PBE0-D3(BJ) on r2SCAN+rVV10 geometries gives the reaction Si-O + HCl → Si-Cl + H-O of one molecule with one Si-O bond in amorphous Zn2SiO4 (at one 1.63 Å bond picked for a low transition state, with the attacked Si bonded to 4 O, and the leaving O to 1 Si and 2 Zn at angles of 98° and 110° to the bond) (remark: a learned potential made the glass) a computed E_g(Γ) before the molecule arrives of 4.84 eV. PBE0-D3(BJ) on r2SCAN+rVV10 geometries predicts that the reaction Si-O + NH3 → Si-NH2 + H-O of one molecule with one Si-O bond in compacted SiO2 glass (attack on Si bonded to 4 O, cleaving one 1.63 Å bond to O that bridges 2 Si at 138°, site chosen for low product energy) (remark: the glass is a bond-switching model) has a computed E_g(Γ) before the molecule arrives of 8.34 eV, a computed supercell band gap at Γ with the unreacted molecule nearby of 7.63 eV, a computed zone-center band gap of the transition-state supercell of 6.33 eV and a computed zone-center band gap of the reacted supercell of 7.81 eV. r2SCAN+rVV10 predicts that the reaction In-O + HCl → In-Cl + H-O of one molecule with one In-O bond in amorphous In2O3 (at one 2.27 Å bond picked as typical, with the attacked In bonded to 5 O, and the leaving O to 4 In at angles of 89°, 92° and 115° to the bond) (remark: a learned potential made the glass) has a computed E_g(Γ) before the molecule arrives of 1.13 eV. PBE0-D3(BJ) on r2SCAN+rVV10 geometries gives the reaction Si-Si + HCl → Si-Cl + H-Si of one molecule with one Si-Si bond in Si52N56H16 supercell representing Si-rich amorphous SiN:H with 13 at% H (selected typical bond: 2.28 Å, target Si coordination: 2 N and 2 Si, leaving Si coordination: 2 N and 2 Si, angles to the bond at the leaving atom: 86°, 102°, 119°) (remark: the glass is a bond-switching model; the attacked bond doesn't fully break) a computed zone-center band gap of the reacted supercell of 3.93 eV. PBE0-D3(BJ) on r2SCAN+rVV10 geometries predicts that the reaction Se-Se + HCl → Se-Cl + H-Se of one molecule with one Se-Se bond in As2Se3 (amorphous) (representative 2.35 Å Se–Se bond, attacked Se with 1 Se + 1 As neighbours, leaving Se with 1 Se + 1 As at 103° to the bond) (remark: a learned potential made the glass) has a computed E_g(Γ) before the molecule arrives of 2.62 eV, a computed supercell band gap at Γ with the unreacted molecule nearby of 2.56 eV, a computed zone-center band gap of the transition-state supercell of 1.72 eV and a computed zone-center band gap of the reacted supercell of 2.57 eV. PBE0-D3(BJ) on r2SCAN+rVV10 geometries gives the reaction Si-O + H2 → Si-H + H-O of one molecule with one Si-O bond in Al2SiO5 (amorphous) (attack on Si with 4 O ligands, at one bond of length 1.57 Å selected for a low TS, leaving O attached to 1 Si and 1 Al at 121° relative to the bond) (remark: a learned potential made the glass) a computed E_g(Γ) before the molecule arrives of 6.62 eV and a computed supercell band gap at Γ with the unreacted molecule nearby of 6.67 eV. r2SCAN+rVV10 gives the reaction Si-N + CH3OH → Si-OCH3 + H-N of one molecule with one Si-N bond in Si2N2O (amorphous) (one site chosen for a low TS energy: bond length 1.73 Å, Si under attack bound to 1 O and 3 N, departing N bound to 3 Si at 93° and 156° from the bond) (remark: a learned potential made the glass; the attacked bond doesn't fully break; a higher saddle may lie on the way) a computed zone-center band gap of the transition-state supercell of 3.32 eV. PBE0-D3(BJ) on r2SCAN+rVV10 geometries predicts that the reaction Hf-N + HCl → Hf-Cl + H-N of one molecule with one Hf-N bond in Hf2Si2O5N2 (amorphous) (at one bond of length 2.01 Å chosen for a low saddle-point energy, nearest neighbours 3 O and 2 N for the attacked Hf and 4 Hf for the leaving N (at 96°, 103° and 151° relative to the bond)) (remark: a learned potential made the glass) has a computed E_g(Γ) before the molecule arrives of 4.85 eV. PBE0-D3(BJ) on r2SCAN+rVV10 geometries predicts that the reaction Al-O + H2 → Al-H + H-O of one molecule with one Al-O bond in amorphous Al3O3N (at one 1.78 Å bond picked for a low product, with the attacked Al bonded to 4 O and 1 N, and the leaving O to 3 Al at angles of 131° and 134° to the bond) (remark: a learned potential made the glass; the attacked bond doesn't fully break) has a computed zone-center band gap of the transition-state supercell of 5.73 eV and a computed zone-center band gap of the reacted supercell of 5.64 eV. PBE0-D3(BJ) on r2SCAN+rVV10 geometries predicts that the reaction Ti-O + HF → Ti-F + H-O of one molecule with one Ti-O bond in SrTiO3 (amorphous) (at one 1.79 Å bond between the attacked Ti (bonded to 5 O) and the leaving O (bonded to 2 Ti and 1 Sr, at 106° and 157° to the bond), selected for its low transition state) (remark: a learned potential made the glass) has a computed E_g(Γ) before the molecule arrives of 5.65 eV. PBE0-D3(BJ) on r2SCAN+rVV10 geometries gives the reaction Zr-O + H2 → Zr-H + H-O of one molecule with one Zr-O bond in Zr2Al2O7 (amorphous) (reaction at one typical 2.17 Å bond, where the attacked Zr has 7 O ligands and the departing O binds 1 Al and 2 Zr at 97° and 107° to that bond) (remark: a learned potential made the glass) a computed E_g(Γ) before the molecule arrives of 5.81 eV and a computed supercell band gap at Γ with the unreacted molecule nearby of 5.82 eV. PBE0-D3(BJ) on r2SCAN+rVV10 geometries predicts that the reaction Ga-O + HBr → Ga-Br + H-O of one molecule with one Ga-O bond in InGaZnO4 (amorphous) (attack at Ga with 4 O nearest neighbors, breaking a typical 1.84 Å bond to O, which has 2 Ga and 1 Zn neighbors and bond angles of 115° and 122° with that bond) (remark: a learned potential made the glass; the molecule splits at another bond first; the attacked bond doesn't fully break) has a computed zone-center band gap of the reacted supercell of 3.26 eV.